DFT results

Li5 N3 Ni3 (space group P6̄2m, no. 189) by r²SCAN → crystal density 3.34 g/cc, energy relative to the most stable decomposition products -35 meV per atom, cohesive energy of the solid 3.69 eV atom⁻¹, electronic density of states at the Fermi level N(EF) 0.30 per eV per atom